ZnInAsTe (R3m), Bi dopant on a Te site, 1 out of 7
functional: r²SCAN
remark: doubtful
total spin magnetic moment of the cell: 0.250 μB
maximum site-projected spin moment: 0.047 μB